Co₃CuIn₂ (P3m1, #156) by SevenNet-0 (machine-learned potential) -> single-crystal elastic constant C44 38.17 GPa, VRH Poisson's ratio 0.384, isotropic aggregate V_P 4.688 km/s, aggregate shear-wave velocity V_S 2.035 km/s, θ_D from the mean sound velocity 278.3 K
Hg3ZnSTe3 (R3m) by Stillinger-Weber (force field) -> single-crystal elastic constant C44 14.72 GPa, VRH Poisson's ratio 0.350, isotropic aggregate V_P 3.089 km/s, aggregate shear-wave velocity V_S 1.483 km/s, θ_D from the mean sound velocity 159.9 K
VCo₄Si₅ (P3m1, #156) by MACE-MPA-0 (machine-learned potential) -> single-crystal elastic constant C44 73.21 GPa, VRH Poisson's ratio 0.363, isotropic aggregate V_P 6.433 km/s, aggregate shear-wave velocity V_S 2.983 km/s, θ_D from the mean sound velocity 424.8 K
FePt₃Pd₁₂ (P4/mmm, #123) by MACE-MPA-0 (machine-learned potential) -> single-crystal elastic constant C44 89.84 GPa, VRH Poisson's ratio 0.344, isotropic aggregate V_P 4.443 km/s, aggregate shear-wave velocity V_S 2.170 km/s, θ_D from the mean sound velocity 292.7 K
AgNi7 (R-3m) by SevenNet-l3i5 (machine-learned potential) -> single-crystal elastic constant C44 44.45 GPa, VRH Poisson's ratio 0.346, isotropic aggregate V_P 5.336 km/s, aggregate shear-wave velocity V_S 2.589 km/s, θ_D from the mean sound velocity 380.4 K
MnAu4Cd3 (I4/mmm) by MACE-MPA-0 (machine-learned potential) -> single-crystal elastic constant C44 39.40 GPa, VRH Poisson's ratio 0.413, isotropic aggregate V_P 2.926 km/s, aggregate shear-wave velocity V_S 1.125 km/s, θ_D from the mean sound velocity 142.8 K
MnCo₂Pd₉ (P4/mmm, #123) by PET-OMat-S (machine-learned potential) -> single-crystal elastic constant C44 86.51 GPa, VRH Poisson's ratio 0.324, isotropic aggregate V_P 4.638 km/s, aggregate shear-wave velocity V_S 2.369 km/s, θ_D from the mean sound velocity 322.9 K
NbMnNiAl (F-43m), on the lattice of NbMnIrAl by PBEsol -> single-crystal elastic constant C44 83.08 GPa, maximum local spin moment 0.000 Bohr magnetons, VRH Poisson's ratio 0.345